DFT results

Compound; Case; Theory; Remark; Result
initially clean Mo(100) with 2.5 S atoms added per nm²; recoil ejection of Mo from the surface, kick along the outward normal to the Mo atom, which has 9 Mo-Mo and 1 Mo-S bonds to the surface and lies 0.98 Å below the highest atom, 0.79 nm² cell at 0 K; r2SCAN; this method missed its lab check on differences between elements' cohesive energies; energy cost of removing a neutral molybdenum atom with all atomic positions fixed 6.57 eV
reconstructed NH2- and NH-terminated amorphous Si3N4 surface with 1.7 HF/nm² added; recoil ejection of Si(NH2)2 from the surface, kick along the outward normal to the group Si(NH2)2 as a whole, which has 2 Si-N bonds to the surface and whose Si lies 1.98 Å below the highest atom, 1.16 nm² cell at 0 K; RPBE on r2SCAN geometries; "not checked against measurements; a learned potential made the glass"; unrelaxed removal energy of neutral Si(NH2)2 (all atoms fixed) 7.39 eV
OH-terminated a-InGaZnO4, reconstructed, then dosed with HCl at 3.4 nm⁻²; recoil ejection of Cl from the surface, kick along the outward normal to the Cl atom, which has 1 Cl-Zn bond to the surface and is outermost, 1.16 nm² cell at 0 K; r2SCAN; "not checked against measurements; a learned potential made the glass"; energy cost of removing a neutral chlorine atom with all atomic positions fixed 4.54 eV
α-cristobalite SiO2(101) with 4.9 single silanols per nm², then modified (OH replaced by Cl: 1.2 per nm²); recoil ejection of Si from the surface, kick along the outward normal to the Si atom, which has 4 Si-O bonds to the surface and lies 2.77 Å below the highest atom, 1.63 nm² cell at 0 K; RPBE on r2SCAN geometries; not checked against measurements; energy cost of removing a neutral silicon atom with all atomic positions fixed 20.00 eV
initially clean W(110) with 10.6 H atoms added per nm²; recoil ejection of WH from the surface, kick along the outward normal to the group WH as a whole with ligands that it shared with its neighbours, which has 10 W-W, 2 W-H and 2 H-W bonds to the surface and whose W lies 1.06 Å below the highest atom, 0.85 nm² cell at 0 K; r2SCAN+rVV10 on r2SCAN geometries; the same calculation in r2SCAN missed its lab check on differences between elements' cohesive energies; unrelaxed removal energy of neutral WH (all atoms fixed) 11.11 eV
H-terminated Si(111) (one H per surface Si) after addition of 2.6 HCl per nm²; recoil ejection of Si from the surface, kick along the outward normal to the Si atom and not to its ligands, which has 1 Si-Si and 3 Si-Cl bonds to the surface or its ligands and lies 0.82 Å below the highest atom, 1.15 nm² cell at 0 K; RPBE on r2SCAN geometries; the same calculation in r2SCAN missed its lab check on differences between elements' cohesive energies; energy cost of removing a neutral silicon atom with all atomic positions fixed 11.17 eV
Ge(100)-(2×1) in the aligned arrangement of SH and H, one of each per dimer, the SH all on the same side of the row; recoil ejection of H from the surface, kick along the outward normal to the H atom, which has 1 H-S bond to the surface and is outermost, 1.28 nm² cell at 0 K; r2SCAN+rVV10 on r2SCAN geometries; the same calculation in r2SCAN missed its lab check on differences between elements' cohesive energies; energy cost of removing a neutral hydrogen atom with all atomic positions fixed 3.71 eV
initially clean Al(110) with 8.9 Br atoms added per nm²; recoil ejection of AlBr2 from the surface, kick along the outward normal to the group AlBr2 as a whole, which has 2 Al-Br bonds to the surface and whose Al lies 1.16 Å below the highest atom, 0.90 nm² cell at 0 K; RPBE on r2SCAN geometries; the same calculation in r2SCAN missed its lab check on differences between elements' cohesive energies; unrelaxed removal energy of neutral AlBr2 (all atoms fixed) 2.13 eV
graphite(0001); recoil ejection of C from the surface, kick along the outward normal to the C atom, which has 3 C-C bonds to the surface and is outermost, 1.30 nm² cell at 0 K; r2SCAN+rVV10 on r2SCAN geometries; the same calculation in r2SCAN missed its lab check on differences between elements' cohesive energies; energy cost of removing a neutral carbon atom with all atomic positions fixed 16.26 eV
(-111) surface of monoclinic HfO2, originally clean, then Cl-substituted (O replaced by 2 Cl, 3.1 per nm²); recoil ejection of Hf from the surface, kick along the outward normal to the Hf atom, which has 5 Hf-O and 1 Hf-Cl bonds to the surface and lies 2.63 Å below the highest atom, 1.31 nm² cell at 0 K; RPBE on r2SCAN geometries; not checked against measurements; energy cost of removing a neutral hafnium atom with all atomic positions fixed 21.32 eV
reconstructed F-terminated a-Al2O3 surface; recoil ejection of AlF2 from the surface, kick along the outward normal to the group AlF2 as a whole with ligands that it shared with its neighbours, which has 4 Al-O and 2 F-Al bonds to the surface and whose Al lies 2.99 Å below the highest atom, 1.11 nm² cell at 0 K; RPBE on r2SCAN geometries; "not checked against measurements; a learned potential made the glass"; unrelaxed removal energy of neutral AlF2 (all atoms fixed) 10.66 eV
rearranged form of fluorinated wurtzite ZnO(10-10), with F; recoil ejection of ZnF from the surface, kick along the outward normal to the group ZnF as a whole with ligands that it shared with its neighbours, which has 3 Zn-F, 1 Zn-O and 1 F-Zn bonds to the surface and whose Zn lies 1.34 Å below the highest atom, 1.34 nm² cell at 0 K; r2SCAN; not checked against measurements; unrelaxed removal energy of neutral ZnF (all atoms fixed) 7.90 eV
initially bare GaAs(110), then modified (added Cl: 3.0 per nm²); recoil ejection of As from the surface, kick along the outward normal to the As atom, which has 2 As-Ga and 1 As-As bonds to the surface and lies 0.50 Å below the highest atom, 1.35 nm² cell at 0 K; HSE06 on r2SCAN geometries; not checked against measurements; energy cost of removing a neutral arsenic atom with all atomic positions fixed 5.11 eV
initially bare Cu(111), then modified (added N: 9.1 per nm²); recoil ejection of N from the surface, kick along the outward normal to the N atom, which has 3 N-Cu bonds to the surface and is outermost, 0.66 nm² cell at 0 K; r2SCAN; this method missed its lab check on differences between elements' cohesive energies; energy cost of removing a neutral nitrogen atom with all atomic positions fixed 5.43 eV
pristine (100) facet of TaC; recoil ejection of Ta from the surface, kick along the outward normal to the Ta atom, which has 5 Ta-C bonds to the surface and lies 0.18 Å below the highest atom, 0.79 nm² cell at 0 K; PBEsol on r2SCAN geometries; not checked against measurements; energy cost of removing a neutral tantalum atom with all atomic positions fixed 14.24 eV
bare rutile TiO2(110); recoil ejection of O from the surface, kick 50° from the outward normal at a random open azimuth to the O atom, which has 2 O-Ti bonds to the surface and is outermost, 1.15 nm² cell at 0 K; r2SCAN+rVV10 on r2SCAN geometries; not checked against measurements; energy cost of removing a neutral oxygen atom with all atomic positions fixed 8.27 eV